Computed values

MgCdTe$_{2}$ in P-4m2, temperature: 300, mass of: Cd, mass: 24.3 by Boltzmann equation in r2SCAN+rVV10, with Cd's mass set to 24.3 → share of the lattice thermal conductivity that is tunnelling between modes at 300 K by the Boltzmann equation in r2SCAN, with one element's mass changed 0.56 %, share of the heat-carrying phonons' scattering that is by four-phonon collisions at 300 K by the Boltzmann equation in r2SCAN, with one element's mass changed 21.4 %, free path beyond which half of the heat is carried at 300 K by the Boltzmann equation in r2SCAN, with one element's mass changed 159.9 nm, lattice thermal conductivity along a at 300 K by the Boltzmann equation in r2SCAN, with one element's mass changed 9.29 W/(m K), lattice thermal conductivity along b at 300 K by the Boltzmann equation in r2SCAN, with one element's mass changed 9.29 W/(m K), lattice thermal conductivity along c at 300 K by the Boltzmann equation in r2SCAN, with one element's mass changed 9.30 W/(m K)
Ag2ZnSiS4 in Pc, temperature: 300, mass of: Ag, mass: 24.3 by Boltzmann equation in r2SCAN, with Ag's mass set to 24.3 → share of the lattice thermal conductivity that is tunnelling between modes at 300 K by the Boltzmann equation in r2SCAN, with one element's mass changed 17.23 %, share of the heat-carrying phonons' scattering that is by four-phonon collisions at 300 K by the Boltzmann equation in r2SCAN, with one element's mass changed 22.7 %, free path beyond which half of the heat is carried at 300 K by the Boltzmann equation in r2SCAN, with one element's mass changed 32.6 nm, lattice thermal conductivity along a at 300 K by the Boltzmann equation in r2SCAN, with one element's mass changed 1.58 W/(m K), lattice thermal conductivity along b at 300 K by the Boltzmann equation in r2SCAN, with one element's mass changed 1.37 W/(m K), lattice thermal conductivity along c at 300 K by the Boltzmann equation in r2SCAN, with one element's mass changed 1.47 W/(m K)
Al2GeTe in I-42d, temperature: 300, mass of: Al, mass: 69.7 by Boltzmann equation in r2SCAN+rVV10, with Al's mass set to 69.7 → share of the lattice thermal conductivity that is tunnelling between modes at 300 K by the Boltzmann equation in r2SCAN, with one element's mass changed 1.00 %, share of the heat-carrying phonons' scattering that is by four-phonon collisions at 300 K by the Boltzmann equation in r2SCAN, with one element's mass changed 10.0 %, free path beyond which half of the heat is carried at 300 K by the Boltzmann equation in r2SCAN, with one element's mass changed 124.2 nm, lattice thermal conductivity along a at 300 K by the Boltzmann equation in r2SCAN, with one element's mass changed 14.06 W/(m K), lattice thermal conductivity along b at 300 K by the Boltzmann equation in r2SCAN, with one element's mass changed 14.06 W/(m K), lattice thermal conductivity along c at 300 K by the Boltzmann equation in r2SCAN, with one element's mass changed 13.45 W/(m K)
Y$_{3}$GaO$_{6}$ in Cmc2$_{1}$, temperature: 300, mass of: Ga, mass: 27.0 by Boltzmann equation in r2SCAN, with Ga's mass set to 27 → share of the lattice thermal conductivity that is tunnelling between modes at 300 K by the Boltzmann equation in r2SCAN, with one element's mass changed 7.62 %, share of the heat-carrying phonons' scattering that is by four-phonon collisions at 300 K by the Boltzmann equation in r2SCAN, with one element's mass changed 4.7 %, free path beyond which half of the heat is carried at 300 K by the Boltzmann equation in r2SCAN, with one element's mass changed 49.0 nm, lattice thermal conductivity along a at 300 K by the Boltzmann equation in r2SCAN, with one element's mass changed 5.55 W/(m K), lattice thermal conductivity along b at 300 K by the Boltzmann equation in r2SCAN, with one element's mass changed 4.48 W/(m K), lattice thermal conductivity along c at 300 K by the Boltzmann equation in r2SCAN, with one element's mass changed 7.09 W/(m K)